1. thermal Rh ALD recipe on Rh(211) with a Rh(HFAC)(CO)2 dose, then a dose of O3, then one of H2, doses: 10 Pa for 2 s then 100 Pa for 10 s then 100 Pa for 10 s, with 5 s purges, hfac: hexafluoroacetylacetonate: a mean-field microkinetic model on RPBE//rev-vdW-DF2 (worse than guessing on published processes) (remark: this model missed its lab check; every site acts as a step edge in the model; the precursor already loosens a ligand as it lands; the model has no sink for the precursor's carbon, so any that stays limits growth; saturation is unsure, as dense layers rebuild the surface; no growth of Rh; that may be false, as this functional puts deposition too far uphill) net per-cycle Rh growth at 100 °C 0.00 atoms/nm², net per-cycle Rh growth at 200 °C 0.00 atoms/nm²